At the r2SCAN+D4 level, rhombohedral bismuth antimonide (BiSb) in R3m shows a volume of 33 Å³ per atom.
At the HSE level, Li2V3O7 in P1 shows a formation energy of -2.5 eV per atom.